Calculated properties

[GGA-PBEsol] rock-salt magnesium oxide, Ti_Mg center, charge state +1, 1 unpaired electron: separation between the titanium atom and each of its 2 nearest oxygen atoms = 2.02 angstrom, interatomic distance r(Ti–O) to the 3rd through 6th closest O atoms = 2.09 angstrom